Calculated properties

Formula & Space group & Method & Remark & Highest-frequency Γ mode without LO–TO splitting [1/cm] \\
\hline
Mo4N3 & I4/mmm & SevenNet-0 (machine-learned potential) & without LO-TO splitting & 547 \\